| crystal | space group | method | remark | average Fermi velocity [10⁵ m/s] |
|---|---|---|---|---|
| ZrNbN₂ | P6̄m2 | GGA-PBEsol | doubtful | 4.325 |
| L12 FeNi₃ | - | r²SCAN | doubtful | 3.956 |